formula  symmetry  functional  shear modulus [GPa]  Young's modulus [GPa]
Ti4MgN4  I4/mmm  DFT (PBEsol)  140  343
NiBr2O6  P3  r2SCAN+U  23  56